First-principles data

Crystal	Space group	Theory	Remark	Magnetic moment [μB per atom]
SrCo2P2N	I4/mmm	r2SCAN	the magnetic order is undecided	0.1
Na<sub>2</sub>Nb<sub>3</sub>Se<sub>6</sub> (sodium niobium selenide)	P-62m, hexagonal	PBE	-	0.0
Tl<sub>3</sub>ScF<sub>6</sub> (thallium scandium fluoride)	R-3c, rhombohedral	r2SCAN	-	0.0
MoNe<sub>2</sub>S<sub>2</sub>	P3m1, trigonal	r2SCAN+rVV10	-	0.0
Sr<sub>2</sub>Ir<sub>3</sub>Pt<sub>3</sub>B<sub>4</sub> (strontium iridium platinum boride)	P6/mmm, hexagonal	r2SCAN	-	0.0
Ta2Ni9Zn	P4/mmm	r2SCAN	-	0.0
Mn<sub>2</sub>O<sub>3</sub>Pr<sub>2</sub>Se<sub>2</sub>	I4/mmm, tetragonal	r2SCAN	4f moments left out	0.0
LiMnFe<sub>2</sub>O<sub>4</sub> (lithium manganese iron oxide)	P1, triclinic	r2SCAN+U	-	0.5
intermetallic MnFeIr<sub>4</sub>	P4mm, tetragonal	r2SCAN	-	0.0
BrCs<sub>3</sub>O	P6<sub>3</sub>/mmc, hexagonal	r2SCAN+rVV10	-	0.0
OSiZr	P4/nmm, tetragonal	r2SCAN	-	0.0
Sc2Hf5O13	Cm	PBE	-	0.0
Li<sub>2</sub>RhGe (lithium rhodium germanide)	F-43m, cubic	PBE	-	0.0
intermetallic Hf<sub>3</sub>RhIr<sub>2</sub>Al<sub>3</sub>	P-62m, hexagonal	r2SCAN	-	0.0
Al<sub>2</sub>B<sub>2</sub>CaO<sub>7</sub>	R32, rhombohedral	HSE06	-	0.0
cubic quadruple perovskite Mn<sub>7</sub>O<sub>12</sub>Pb	-	r2SCAN	-	1.4
BrHf<sub>2</sub>S<sub>5</sub>Sb	Pc, monoclinic	PBE	-	0.0
BaGe2	Cmmm	r2SCAN	-	0.0
Li<sub>6</sub>AlP<sub>3</sub> (lithium aluminum phosphide)	I-4m2, tetragonal	LAK	-	0.0
Li<sub>2</sub>Co<sub>2</sub>O<sub>5</sub> (lithium cobalt oxide)	P-1, triclinic	r2SCAN+U	-	0.0
intermetallic KPtTl	P6<sub>3</sub>/mmc, hexagonal	PBE	-	0.0
BCCr<sub>3</sub>	Cmcm, orthorhombic	PBE	-	0.0
intermetallic HfIr<sub>2</sub>Be<sub>2</sub>	I4/mmm, tetragonal	r2SCAN	-	0.0
BiO2	Fm-3m	r2SCAN	-	0.0
CsAlI4	I41/a	HSEsol	-	0.0
GdVO4	I41/a	r2SCAN	-	0.0
VWO5	P4/n	r2SCAN+U	-	0.0
CsNaO<sub>3</sub>Si	C2/m, monoclinic	r2SCAN	-	0.0
Na<sub>2</sub>Ca(OH)<sub>2</sub>S·6H<sub>2</sub>O	P4mm, tetragonal	r2SCAN+rVV10	-	0.0
LiCuO<sub>2</sub> (lithium copper oxide)	P4<sub>2</sub>/mmc, tetragonal	r2SCAN	-	0.0
KAg2I3	R3m	HSEsol	-	0.0
Rh2VAl	Fm-3m	PBE	-	0.4